Computed values

| Crystal | Space group | System | experimental value | Functional | Result |
|---|---|---|---|---|---|
| CsSnFBr2 | P21/m | at 1.5 GPa | - | BEEF-vdW | cell volume per atom 31.9 A^3/atom |
| lead(II) oxide | P213 | at the lattice parameters of SnO | unstrained PbO (α, P4/nmm): band gap 1.96 eV (direct) | HSE06 hybrid DFT | computed band-gap energy 3.05 eV |